Simulation summary

Q: What does r2SCAN give for SiSn (space group P3m1)?
A: The single-crystal elastic constant C33 is 146.6 GPa, the single-crystal elastic constant C44 is 32.83 GPa, the Poisson's ratio (Voigt–Reuss–Hill average) is 0.229, the H<sub>V</sub> (empirical estimate) is 6.342 GPa, the aggregate compressional wave velocity V<sub>P</sub> is 5.157 km/s and the polycrystalline shear wave velocity is 3.059 km/s.